CO2-III (Cmce), +2.25% biaxial strain in the (010) plane by r2SCAN+D3(BJ) => lowest optical phonon at the zone centre (negative if imaginary) 50.61 cm⁻¹
BaAl2ZrO6 (R32) by SevenNet-l3i5 (machine-learned potential) => lowest optical phonon at the zone centre (negative if imaginary) -228.9 cm⁻¹
Ta2CrAg (P4/mmm) by PBEsol => lowest optical phonon at the zone centre (negative if imaginary) 81.24 cm⁻¹
Co5Al4Si (No. 123) by PBEsol => lowest optical phonon at the zone centre (negative if imaginary) 105.6 cm⁻¹
PdAg2Sn4 (No. 12) by HSE06 => lowest optical phonon at the zone centre (negative if imaginary) 52.70 cm⁻¹
C2H2N2S (No. 62), P = 2 GPa by HSE06+D3(BJ) => lowest optical phonon at the zone centre (negative if imaginary) 38.42 cm⁻¹
Cd3BN3 (No. 123) by r²SCAN => lowest optical phonon at the zone centre (negative if imaginary) 55.90 cm⁻¹
LaRuZn4 (No. 216) by HSE06 => lowest optical phonon at the zone centre (negative if imaginary) 83.10 cm⁻¹
high-pressure UO3, shear strain of +5.4% between the [100] and [010] directions by PBEsol => lowest optical phonon at the zone centre (negative if imaginary) 63.62 cm⁻¹, mean electronic relative permittivity 6.779, long-wavelength refractive index (mean over directions) 2.604
PdSnF6 (No. 166) by PET-MAD-S 1.6 (machine-learned potential) => lowest optical phonon at the zone centre (negative if imaginary) -90.87 cm⁻¹
C6Al2Cl10N2S4 (No. 2), P = 2 GPa by rVV10 => lowest optical phonon at the zone centre (negative if imaginary) 36.36 cm⁻¹
CrNiGe (No. 194) by PET-OMat-S (machine-learned potential) (remark: not the ground state) => lowest optical phonon at the zone centre (negative if imaginary) 55.33 cm⁻¹
Pt2Tl3 (No. 164) by AM05 => lowest optical phonon at the zone centre (negative if imaginary) 59.98 cm⁻¹
Al3In3P2N3Sb (No. 25) by PET-OMAD-S (machine-learned potential) => lowest optical phonon at the zone centre (negative if imaginary) 65.24 cm⁻¹
InN, (0001) in-plane biaxial strain of +2.25% by GFN1-xTB (tight binding) => lowest optical phonon at the zone centre (negative if imaginary) 67.31 cm⁻¹
BeHgCuTe3 (No. 44) by PET-OMat-S (machine-learned potential) => lowest optical phonon at the zone centre (negative if imaginary) 35.88 cm⁻¹
Cd5ZnS3Se3 (P3m1) by Stillinger-Weber (force field) => lowest optical phonon at the zone centre (negative if imaginary) 39.01 cm⁻¹
NbIrCo (No. 194) by HSE12 => lowest optical phonon at the zone centre (negative if imaginary) 114.0 cm⁻¹
In6GaN7 (No. 146) by SevenNet-l3i5+D3(BJ) (machine-learned potential) => lowest optical phonon at the zone centre (negative if imaginary) 101.6 cm⁻¹
NpAl3 (No. 221), +4.5% [110] uniaxial strain, lateral dimensions fixed by HSE06 (remark: not the ground state; doubtful) => lowest optical phonon at the zone centre (negative if imaginary) 143.1 cm⁻¹
Ga2Al3AsSb4 (No. 8) by PET-OMat-S (machine-learned potential) => lowest optical phonon at the zone centre (negative if imaginary) 48.61 cm⁻¹
Pb2BiNbO6 (No. 12) by MACE-MPA-0 (machine-learned potential) => lowest optical phonon at the zone centre (negative if imaginary) -45.14 cm⁻¹
tetragonal CHN (No. 107) by PET-OMat-S+D3(BJ) (machine-learned potential) => lowest optical phonon at the zone centre (negative if imaginary) 194.8 cm⁻¹
InGa2AlSb4 (I-4) by PBEsol => lowest optical phonon at the zone centre (negative if imaginary) 47.05 cm⁻¹
CsTaBr3 (No. 194) by PBEsol => lowest optical phonon at the zone centre (negative if imaginary) -205.1 cm⁻¹
Sr3AsClBr2 (No. 123) by PBEsol (remark: doubtful: two programs disagree under PBEsol) => lowest optical phonon at the zone centre (negative if imaginary) -65.38 cm⁻¹
AgCuHgGeTe4 (I-4) by PET-OMAD-S (machine-learned potential) => lowest optical phonon at the zone centre (negative if imaginary) 27.14 cm⁻¹
MnCr6Al6 (No. 71) by PET-OMat-S (machine-learned potential) => lowest optical phonon at the zone centre (negative if imaginary) 63.73 cm⁻¹
As2SeSBr2 (No. 6) by PET-OMat-S+D3(BJ) (machine-learned potential) => lowest optical phonon at the zone centre (negative if imaginary) 62.61 cm⁻¹
Mg5VO6 (C2/m) by PET-OMat-S (machine-learned potential) => lowest optical phonon at the zone centre (negative if imaginary) 248.5 cm⁻¹
Au6InAl (No. 123) by r²SCAN => lowest optical phonon at the zone centre (negative if imaginary) 35.39 cm⁻¹
Ni4CuSn2Sb (No. 139) by PBEsol => lowest optical phonon at the zone centre (negative if imaginary) -107.8 cm⁻¹